Simulation summary

- PdTi2ZrSi4 (Pm, no. 6): r²SCAN shortest Ti nearest-neighbour distance 2.567 Å, maximum distance from Ti to its first-shell neighbors 3.038 Å
- Al2Ti2C3 (C2/m, no. 12): r²SCAN shortest Ti nearest-neighbour distance 2.075 Å, maximum distance from Ti to its first-shell neighbors 2.188 Å
- ZrTi2PtSi4 (Pm): r²SCAN shortest Ti nearest-neighbour distance 2.529 Å, maximum distance from Ti to its first-shell neighbors 2.809 Å